Compound; System; Theory; Remark; O 1s binding energy shift without final-state effects, relative to the O average in the defect-free film [eV]; Defect-induced initial-state shift in the O 1s binding energy of the same atom [eV]
a-InGaZnO₄; "O atom (bonded to 1 In and 3 Zn; to 1 In and 2 Zn without the defect; 2.75 Å from the defect) at interstitial H (charge -1; as H on metal; nearest metals Zn at 1.6 Å, In at 1.9 Å, Zn at 2.6 Å, Ga at 3.0 Å and In at 3.3 Å)"; DFT-r2SCAN; "not checked against measurements; a learned potential made the glass; usually not the lowest form at this charge; without the cell's charged background, about 0.2 eV higher per unit of positive charge; with the core hole its sign may differ"; -0.76; -0.02